First-principles data

- H2 adsorbed on Mo(110) precovered with 12.5 CO per nm², 1.12 nm² cell: r2SCAN+rVV10//rev-vdW-DF2 (remark: the same calculation in rev-vdW-DF2 missed its lab check on clean surfaces) binding energy to the surface (negative if bound) -0.03 eV